First-principles data

According to PBEsol, monoclinic Na₆LiAgS₄ (C2/m, monoclinic) has a shortest Na–neighbor distance in the first coordination shell of 2.739 Å and a maximum first-shell Na–neighbour separation r_max of 3.484 Å. At the r²SCAN level, orthorhombic NaOH (+1.5% biaxial strain in the (001) plane) (remark: doubtful) shows a shortest Na–neighbor distance in the first coordination shell of 2.278 Å. At the PBE level, rhombohedral Na₂TaNbO₆ (R3, rhombohedral) (-0.75% uniaxial strain along [0001]) (remark: doubtful) shows a shortest Na–neighbor distance in the first coordination shell of 2.458 Å. At the PBEsol level, Na8Ti3SnO12 (C2) shows a shortest Na–neighbor distance in the first coordination shell of 2.229 Å and a maximum first-shell Na–neighbour separation r_max of 2.566 Å. At the r²SCAN level, Na2H3CO4F (P21/m) shows a shortest Na–neighbor distance in the first coordination shell of 2.326 Å and a maximum first-shell Na–neighbour separation r_max of 2.478 Å. At the PBEsol level, monoclinic Na₂Sb₂TeSe₃ (Pm, monoclinic) shows a shortest Na–neighbor distance in the first coordination shell of 2.932 Å and a maximum first-shell Na–neighbour separation r_max of 3.154 Å.